Simulation summary

Compound & Case & Method & Remark & Chlorine-silicon distance in the activated complex (bond being broken) [Å] & TS imaginary mode frequency with a frozen slab (absolute value) [1/cm] & Bader charge on the adsorbate in the transition state (net) [e] & Zero-point vibrational energy correction to the forward reaction barrier [eV] \\
\hline
the reaction SiH2Cl2* → SiH2Cl* + Cl* on Si-terminated TaSi2(10-12) precovered with 6.5 I per nm² & 1.53 nm² cell & rev-vdW-DF2 & the layer rearranges into a higher form than its reference, and a lower one may exist; the search may have missed a lower arrangement of the layer & 2.28 & 68 & -0.31 & -0.03 \\
elementary step *SiClI$_{2}$ → *SiI$_{2}$ + *Cl on the Ni/Si-terminated (010) facet of NiSi in the cell setting with b < a < c & - & rev-vdW-DF2 & - & 3.07 & 18 & -0.57 & -0.02 \\
SiHCl$_{3}$(ads) → SiHCl$_{2}$(ads) + Cl(ads) on tetragonal WSi$_{2}$(112) (Si termination, Si precoverage 14.5 nm⁻²) & supercell area of 1.24 nm² & rev-vdW-DF2 & the search may have missed a lower arrangement of the layer; the saddle is mainly another motion than the bond's breaking & 2.11 & 88 & -0.26 & -0.01 \\